r2SCAN run on Ti3Ir (P4/mmm) finished: polycrystalline longitudinal elastic wave velocity vl = 5.473 km s⁻¹, vt (polycrystal) = 2.800 km s⁻¹, Debye temperature ΘD from the average sound velocity = 375.1 K; vs experiment: Ti3Ir (A15, Pm-3n): Debye temperature = 238 K
MACE-MPA-0 (machine-learned potential) run on FeZn6 (Fm-3m) finished: polycrystalline longitudinal elastic wave velocity vl = 4.475 km s⁻¹, vt (polycrystal) = 2.357 km s⁻¹, Debye temperature ΘD from the average sound velocity = 318.6 K
SevenNet-l3i5 (machine-learned potential) run on potassium trichloronickelate(II) (KNiCl3) (Pm-3m, No. 221), in the KHgCl3 lattice finished: polycrystalline longitudinal elastic wave velocity vl = 3.427 km s⁻¹, vt (polycrystal) = 1.802 km s⁻¹, Debye temperature ΘD from the average sound velocity = 192.1 K
AM05 run on Be4FeGe (F-43m, No. 216) finished: polycrystalline longitudinal elastic wave velocity vl = 7.495 km s⁻¹, vt (polycrystal) = 4.407 km s⁻¹, Debye temperature ΘD from the average sound velocity = 707.3 K
MACE-MPA-0 (machine-learned potential) run on V3IrN (Pm-3m, No. 221) finished: polycrystalline longitudinal elastic wave velocity vl = 5.884 km s⁻¹, vt (polycrystal) = 2.994 km s⁻¹, Debye temperature ΘD from the average sound velocity = 435.4 K
PET-OMat-S (machine-learned potential) run on TaTi2 (Fd-3m, No. 227) finished: polycrystalline longitudinal elastic wave velocity vl = 3.907 km s⁻¹, vt (polycrystal) = 1.204 km s⁻¹, Debye temperature ΘD from the average sound velocity = 157.6 K
MACE-MPA-0 (machine-learned potential) run on ZrRuFeGe (F-43m, No. 216) finished: polycrystalline longitudinal elastic wave velocity vl = 5.778 km s⁻¹, vt (polycrystal) = 2.968 km s⁻¹, Debye temperature ΘD from the average sound velocity = 403.4 K
PET-OMAD-S (machine-learned potential) run on potassium hexaboride (KB6) (Pm-3m, No. 221) finished: polycrystalline longitudinal elastic wave velocity vl = 10.38 km s⁻¹, vt (polycrystal) = 6.538 km s⁻¹, Debye temperature ΘD from the average sound velocity = 975.6 K
PET-OMAD-S (machine-learned potential) run on MgTiCu4 (F-43m, No. 216) finished: polycrystalline longitudinal elastic wave velocity vl = 5.417 km s⁻¹, vt (polycrystal) = 2.954 km s⁻¹, Debye temperature ΘD from the average sound velocity = 413.8 K
EAM (force field) run on TiTaFeCo (F-43m, No. 216) finished: polycrystalline longitudinal elastic wave velocity vl = 4.636 km s⁻¹, vt (polycrystal) = 2.074 km s⁻¹, Debye temperature ΘD from the average sound velocity = 289.7 K
PET-OMat-S (machine-learned potential) run on Mo2CoNiSi2 (F-43m, No. 216) finished: polycrystalline longitudinal elastic wave velocity vl = 5.720 km s⁻¹, vt (polycrystal) = 2.396 km s⁻¹, Debye temperature ΘD from the average sound velocity = 331.9 K
MACE-MPA-0 (machine-learned potential) run on V7Ru (Im-3m, No. 229) finished: polycrystalline longitudinal elastic wave velocity vl = 6.462 km s⁻¹, vt (polycrystal) = 3.042 km s⁻¹, Debye temperature ΘD from the average sound velocity = 428.1 K
PET-OMat-S (machine-learned potential) run on CrNi3S4 (P-43m, No. 215) finished: polycrystalline longitudinal elastic wave velocity vl = 4.798 km s⁻¹, vt (polycrystal) = 2.521 km s⁻¹, Debye temperature ΘD from the average sound velocity = 323.4 K
MACE-MPA-0 (machine-learned potential) run on B2 PdIn finished: polycrystalline longitudinal elastic wave velocity vl = 3.636 km s⁻¹, vt (polycrystal) = 1.516 km s⁻¹, Debye temperature ΘD from the average sound velocity = 195.5 K
r2SCAN run on Al6AsSb5 (Pmm2, No. 25) finished: polycrystalline longitudinal elastic wave velocity vl = 5.019 km s⁻¹, vt (polycrystal) = 2.875 km s⁻¹, Debye temperature ΘD from the average sound velocity = 311.9 K
r2SCAN run on Cs2SbF6 (Fm-3m) finished: polycrystalline longitudinal elastic wave velocity vl = 2.284 km s⁻¹, vt (polycrystal) = 1.119 km s⁻¹, Debye temperature ΘD from the average sound velocity = 134.1 K